Calculations on a neutral Sb vacancy (site 2 of 3) in BiSb3Se3Te3 (space group Cm) (30-atom cell, from the pure elements) with LDA (remark: doubtful: it includes the strain energy of another functional's geometry) yield a formation energy E_f of 2.67 eV. Calculations on the (100) surface of orthorhombic ZnGeN2 (space group Pna21) (5.4 Å film) with LDA yield an E_surf of 1.82 J/m2. Calculations on CuAl₂ (space group P2/m) with PBEsol yield a min. internuclear distance of 2.577 Å. Calculations on Ti3Ta3C4Si2 (space group P3m1) with PBE yield a density of states within about 0.4 eV of the Fermi energy of 0.367 states/eV per atom. Calculations on a freestanding sheet of ZrSe₂ with GFN1-xTB (tight binding) yield a calculated band gap Eg of 0.68 eV. Calculations on the (010) surface of GaAlSb2 (space group Cm) (5.5 Å film) with PBE yield a calculated band gap Eg of 0.00 eV. With PBE, we obtain for the (0001) surface of beta-Ge3N4 (space group P63/m) (6.2 Å film) an IP of 6.21 eV. With PBEsol, we obtain for a (110)-oriented RuCo surface (space group P4/mmm) (10.8 Å slab) a density of states within about 0.2 eV of the Fermi energy of 1.601 states/eV per atom, a spin polarisation in the vicinity of the Fermi level of -0.48 % and a largest on-site spin moment of 0.873 μB. Calculations on a (110)-oriented NiPdCo₂ surface (space group Pmmm) (6.2 Å slab) with PBEsol yield a work function Φ of 5.12 eV. With WC, we obtain for ordered Hf₀.₅ZrTi₀.₅S₃O (space group C2) an enthalpy of formation of -1.78 eV atom⁻¹. With r²SCAN+rVV10, we obtain for a freestanding sheet of PtSnS₂Se₂ (space group P2/m) (1L) an IP of 6.27 eV. Calculations on a (010)-oriented ordered Sn₀.₅Ge₀.₅O₂ surface (space group Cmmm) (9.8 Å slab) with r²SCAN (remark: doubtful: it includes the strain energy of another functional's geometry) yield an E_surf of 1.41 J/m2. With PBE+D3(BJ), we obtain for a freestanding sheet of WSSe (space group P3m1) (1L) an enthalpy of formation of -0.63 eV atom⁻¹. Calculations on BaSrSbVO₆ (space group Pm) with revPBE yield an enthalpy of formation of -2.28 eV atom⁻¹. In experiments on Ta2O5 (phase not stated), the electron affinity is 3.2 eV. With HSE06@PBE, we obtain for the (010) surface of Ta2O5 (space group Pmmn) (19.7 Å film) an electron affinity (EA) of 3.94 eV. With MACE-MPA-0 (machine-learned potential), we obtain for Hf₈B₃NO₄ (space group R-3m) an enthalpy of formation of -1.82 eV atom⁻¹.